Computed values

1. OSiO adsorbed on Ru(10-15): r²SCAN+rVV10//rev-vdW-DF2 (remark: the same calculation in rev-vdW-DF2 missed its lab check) formation energy (against H2O(g), SiH4(g) and H2(g)) -3.61 eV
2. gas-phase ligand exchange between Rh(CH₂CHCH₂)₃ and SiH₃N(CH₃)₂ to give Rh(CH₂CHCH₂)₂(N(CH₃)₂) and SiH₃CH₂CHCH₂: ωB97X-D3(BJ) Rh-N distance (new bond in the first product) 1.98 Å, Rh-N Mayer bond order (new bond in the first product) 0.66, Hirshfeld charge on the Rh in the first product 0.40 e, Si-C distance (new bond in the second product) 1.88 Å, Si-C Mayer bond order (new bond in the second product) 1.03, Hirshfeld charge on the Si in the second product 0.31 e
3. H2S adsorbed on a free monolayer of MoS2, coverage 0.72 per nm², intact: RPA@PBEsol//r²SCAN+rVV10 (remark: not checked against measurements) adsorption energy (negative if bound) -0.11 eV
4. gaseous GaHCl, name: chlorohydridogallium: B2GP-PLYP-D3(BJ)//ωB97X-D3(BJ) (remark: not checked against measurements) vertical ionization energy 8.62 eV, adiabatic ionization energy 7.50 eV, vertical electron affinity 1.36 eV, adiabatic electron affinity 1.90 eV, anion vertical detachment energy 2.30 eV
5. bare Cu(111) surface, H2O adsorbed on a full inhibitor layer of hexafluoroacetylacetone (enol) (bound by Hhfac → C5HO2F6* + ½ H2; 2.7 per nm²), surface cell area 1.48 nm²: rev-vdW-DF2//r²SCAN+rVV10 (remark: r2SCAN+rVV10 missed its lab check on layers' densities and losses; includes a rearrangement of the surface) molecular adsorption energy (negative if bound) -0.49 eV
6. SiF₄(ads) → SiF₃(ads) + F(ads) on Mo(321) at a Si precoverage of 16.2 nm⁻², supercell area of 1.11 nm²: harmonic transition-state theory on r²SCAN+rVV10//rev-vdW-DF2 (remark: the same calculation in rev-vdW-DF2 missed its lab check on clean surfaces' barriers) log10 of the forward rate constant in s⁻¹ (200 °C) -0.5, log10 of the forward rate constant in s⁻¹ (300 °C) 1.7, log10 of the forward rate constant in s⁻¹ (400 °C) 3.2, log10 of the reaction probability per collision from the gas (300 °C) -10.9
7. gas-phase dissociative electron attachment e⁻ + GeMe2Br2 → GeMe2Br + Br⁻: r²SCAN-D4//ωB97X-D3(BJ) (remark: not checked against measurements) thermochemical threshold energy at 0 K 0.27 eV
8. N-doped Pca2₁ ZrO₂ with N substituting on 6.25% of the anion sublattice and compensating O vacancies on 3.12% of O sites, supercell of Zr₃₂O₅₈N₄, σij = 0 for all components: DFT-PBEsol (remark: not checked against measurements; the polar phase is strongly distorted; a more distorted form of the stress-free polar phase is lower) lattice constant a 5.206 Å, lattice constant b 5.074 Å, lattice constant c 5.097 Å